{"compound": "Zn₄Si₂O₇(OH)₂", "space_group": "Imm2, no. 44", "method": "DFT (r2SCAN)", "net magnetization [μB per atom]": 0.00}
{"compound": "Ca4Ti3O10", "space_group": "Pbca", "method": "r²SCAN+U", "net magnetization [μB per atom]": 0.00}
{"compound": "Mn₃CoRh₂As₃", "space_group": "Amm2, no. 38", "method": "DFT (r2SCAN)", "net magnetization [μB per atom]": 1.15}
{"compound": "Ti3Ni4As4", "space_group": "Immm", "method": "DFT (r2SCAN)", "remark": "the magnetic order is undecided", "net magnetization [μB per atom]": 0.06}